DFT results

crystal & space group & functional & formation enthalpy [eV per atom] \\
\hline
orthorhombic GaSi5 & Pmma & r2SCAN & 0.04 \\